We ran v2-sregTM on HgGe2Sn2Te5 (Imm2) and found that its density of states within about 0.2 eV of the Fermi level is 0.283 states/eV per atom.